First-principles data

With PBEsol+SOC, we obtain for tetragonal InBi (P4/nmm, tetragonal) (-1.2% strain applied along the [001] axis) a theoretical E_gap of 0.00 eV.
With PET-OMat-S (machine-learned potential), we obtain for trigonal Ge₃Si (P3m1, trigonal) ([0001]–[11-20] shear strain: +2.25%) a strain energy E_s of 1.420 meV atom⁻¹ and a shear stress τ of 0.898 GPa.
With PBE, we obtain for rhombohedral SnGe₄SiN₈ (R3m, rhombohedral) an enthalpy of formation of -0.15 eV per atom.
Measurements on unstrained CuPt7 (kitagohaite, Ca7Ge type, Fm-3m) find a density of 19.958 g/cm³ (calculated from X-ray cell). With PBEsol, we obtain for CuPt7 (Fm-3m) (+0.5% uniaxial strain along [110]) a ρ of 20.23 g/cc, an average nearest-neighbor distance of 2.744 Å, a smallest first-neighbour distance of platinum of 2.744 Å, a distance from platinum to the furthest atom in its first coordination sphere of 2.760 Å and a mean ε_trans of -0.178 %.
With HSE06@PBE, we obtain for rhombohedral NaLuS₂ (R-3m, rhombohedral) ([1-100]–[11-20] shear strain: +3.6%) a theoretical min. direct gap of 4.282 eV.
Calculations on trigonal NaHgNiF₆ (P-31c, trigonal) with r²SCAN yield a theoretical k-mesh bandgap (can be wider than the actual bandgap, values under 0.1 eV given as 0) of 0.73 eV.
With PBE, we obtain for rhombohedral Sn₅Ge₂Si₃ (R3m, rhombohedral) (+1.5% strain applied along the [0001] axis) a mean ε_trans of -0.323 %.
Calculations on cubic Al₄AsP₃ (P-43m, cubic) with SevenNet-0 (machine-learned potential) yield a softest optical mode frequency at q = 0 (negative if unstable) of 128.8 1/cm.